First-principles data

BiSn2Ag [P2_1/m, No. 11] by PBEsol (remark: without LO-TO splitting) -> ω_max(Γ) 124 cm^-1